Q: What does r2SCAN give for ReAgKBr6 (P312)?
A: The density is 4.453 g/cm³, the mean distance to the nearest neighbour is 2.648 Å, the lattice constant a is 7.100 Å, the lattice constant c is 6.940 Å and the mean distance from Br to its nearest neighbour is 2.525 Å.

Q: What does PBEsol give for Zn2Sn2P2BiSb (P1)?
A: The density is 5.882 g/cm³, the mean distance to the nearest neighbour is 2.480 Å, the lattice constant a is 5.987 Å, the lattice constant b is 6.020 Å, the lattice constant c is 7.302 Å and the mean distance from Sb to its 4 nearest neighbours is 2.731 Å.